{"formula": "beta-Ga2O3", "sg": "C2/m", "case": "N on O's site next to a vacancy of Ga, on the Ga site with 4 O neighbours at a mean 1.84 Å and the O site with 3 Ga neighbours at a mean 1.87 Å, net spin 1 μB at charge +1 and 2 μB at charge 0, in a metastable form at charge +1", "xc": "DFT-HSE06", "remark": "it has rearranged away from the named sites; the same atoms are lower as another defect; one charge is never the lowest (negative U)", "mass-weighted structural difference ΔQ = (Σ mi ΔR_i²)^½ between charge states +1 and 0 [amu^½ Å]": 5.74, "largest shift in atomic position between the relaxed +1 and 0 charge states [angstrom]": 0.79}
{"formula": "cubic Y2O3", "case": "Ti_Y center, Y site surrounded by 6 O atoms averaging 2.28 Å away, m_tot(q = 0) = 1 μB, m_tot(q = -1) = 2 μB", "xc": "DD-r2SCAN", "mass-weighted structural difference ΔQ = (Σ mi ΔR_i²)^½ between charge states 0 and -1 [amu^½ Å]": 1.77, "largest shift in atomic position between the relaxed 0 and -1 charge states [angstrom]": 0.16}